{"compound": "ZrNb₂CN₂", "space_group": "P3m1", "method": "DFT-PBEsol", "formation energy [eV/atom]": -1.19}
{"compound": "ordered ScGa₀.₅Al₀.₅O₃", "space_group": "P6̄m2", "method": "SevenNet-l3i5 (machine-learned potential)", "formation energy [eV/atom]": -2.97}
{"compound": "WC", "space_group": "R3m", "method": "DFT-r2SCAN", "remark": "doubtful: it includes the strain energy of another functional's geometry", "formation energy [eV/atom]": 0.02, "observed": "WC (P-6m2): formation enthalpy -40.2 kJ/mol (298 K)"}
{"compound": "RuCoAl2", "space_group": "P4/mmm", "method": "DFT-PBE", "formation energy [eV/atom]": -0.62}